Simulation summary

Compound, Space group, Functional, Result
Ba2(O2)F6, P-1, HSE06, highest F on-site moment magnitude within atom-centered spheres 0.48 Bohr magnetons; highest O on-site moment magnitude within atom-centered spheres 0.30 Bohr magnetons
MgInCrO4, P4122, r2SCAN+U, formation energy per atom -2.40 eV per atom
RhPdSn6, C2/m, r2SCAN, imaginary part of the interband dielectric function at 3 eV 13; imaginary part of the interband dielectric function at 5 eV 6.6
HfRu4Zn2Ge, P4/mmm, r2SCAN, unsigned quadrupole coupling constant (QCC) of Ru 23.2 MHz; highest-frequency Ru NQR line 6.74 MHz; EFG Vzz (Ge) 1.84 ×10²¹ V/m²; EFG asymmetry (Ge) 0.00; unsigned quadrupole coupling constant (QCC) of Ge 8.73 MHz; highest-frequency Ge NQR line 1.46 MHz
MgTiPt, P-3m1, r2SCAN, reflectance at a wavelength of 450 nm 47 %; reflectance at a wavelength of 550 nm 57 %; reflectance at a wavelength of 633 nm 58 %; reflectance at a wavelength of 650 nm 57 %
C4H10SeSn, P21/c, r2SCAN+rVV10, energy offset between the first and second valence bands 0.00 eV
FrPaAs2, R-3m, r2SCAN+rVV10, conduction-band effective mass 6.60 m_0
Cu4Zr7S16, R3m, r2SCAN, average Bader charge of Cu 0.60 e; average Bader charge of Zr 2.17 e; average Bader charge of S -1.10 e
Ni3RuPt, P-1, r2SCAN, PDOS(EF) of nickel 3d orbitals per eV per atom of Ni 1.18; PDOS(EF) of ruthenium 4d orbitals per eV per atom of Ru 1.54; PDOS(EF) of platinum 5d orbitals per eV per atom of Pt 0.71
BaSi, Pnma, r2SCAN, Ba 5p orbital occupancy per atom 6.0; barycentre of the filled part of the Ba 5p band referenced to the Fermi energy -14.07 eV; Si 3p orbital occupancy per atom 3.6; barycentre of the filled part of the Si 3p band referenced to the Fermi energy -2.29 eV
Mn2Cu5Au5, C2/m, r2SCAN, Mn 3d orbital occupancy per atom 5.5; barycentre of the filled part of the Mn 3d band referenced to the Fermi energy -3.47 eV; Cu 3d orbital occupancy per atom 9.8; barycentre of the filled part of the Cu 3d band referenced to the Fermi energy -2.68 eV; Au 5d orbital occupancy per atom 9.7; barycentre of the filled part of the Au 5d band referenced to the Fermi energy -5.09 eV
CuNiIO6, P42nm, r2SCAN, average Bader charge of Cu 1.48 e; average Bader charge of Ni 1.45 e; average Bader charge of I 3.52 e; average Bader charge of O -1.08 e
Cs2Cd2Te2S, C2/m, r2SCAN+rVV10, band gap pressure coefficient 29.7 meV/GPa; calculated V(dE_g/dV) -0.63 eV; calculated volume deformation potential of the minimum direct band gap -2.20 eV; hydrostatic bulk modulus 21.1 GPa
La2Ni6Al, P-3m1, r2SCAN, "unscreened plasma energy of the conduction electrons 3.36 eV; minimum principal-axis bare plasma energy ħω_p,min 3.16 eV; lowest plasmon energy 12.66 eV; plasmonic figure of merit −ε′/ε″ at 633 nm 0.09; solar absorptance at zero transmittance 41 %; luminous transmittance of a 10 nm thick film 22 %"
La2CeCuS5, Cmc21, r2SCAN, La 5d orbital occupancy per atom 1.7; La 4f orbital occupancy per atom 0.2; barycentre of the filled part of the La 4f band referenced to the Fermi energy -2.66 eV; Ce 5d orbital occupancy per atom 1.8; Ce 4f orbital occupancy per atom 1.2; barycentre of the filled part of the Ce 4f band referenced to the Fermi energy -0.39 eV
KCdClF2, P4/mmm, r2SCAN, conduction-band effective mass 0.41 m_0